Simulation summary

Crystal; Space group; System; Functional; Remark; Result
α-germanium(II) selenide; -; Ge-site Re (Re_Ge); r2SCAN+rVV10; this charge state isn't settled; "shortest Re–Se bond length, q = +1 2.50 Å; off-centre displacement of the Re atom at charge +1 0.92 Å; shortest Re–Ge bond length, q = 0 2.49 Å; off-centre displacement of the Re atom at charge 0 1.00 Å; shortest Re–Ge bond length, q = -1 2.48 Å; off-centre displacement of the Re atom at charge -1 0.96 Å"
cubic ordered Mg0.25Zn0.75Se; P-43m; Mg-site Re (Re_Mg), ordered alloy; DD-RSH-CAM; -; "shortest Re–Se bond length, q = 0 2.59 Å; off-centre displacement of the Re atom at charge 0 0.01 Å"